Simulation summary

DFT (r2SCAN) predicts that the (100) surface of SrLa2Te4 (space group I-42d) (remark: perhaps lowered by a distortion) has a surface energy σ of 0.71 J m-2.

DFT (r2SCAN) predicts that the (401) surface of Sm16AsS15 (space group Pmmm) has a surface energy σ of 0.69 J m-2.

DFT (r2SCAN) predicts that the (01-11) surface of BaMgO2 (space group P3121) has a surface energy σ of 1.08 J m-2.

r2SCAN+rVV10 gives the (001) surface of ScMo2Co3Ge3 (space group Imm2) (no spin) (remark: may be polar) a surface energy σ of 2.65 J m-2.

DFT (r2SCAN) gives the (111) surface of LiTa3N4 (space group Pmma) a surface energy σ of 2.35 J m-2.

DFT (r2SCAN) gives the (110) surface of VCr3Mn (space group Cmmm) a surface energy σ of 2.62 J m-2.

r2SCAN+rVV10 predicts that the (012) surface of AuRe3Se4 (space group P-1) has a surface energy σ of 0.55 J m-2.

DFT-PBEsol predicts that the (010) surface of LiCa6Ni5N6 (space group P2/m) has a surface energy σ of 1.39 J m-2.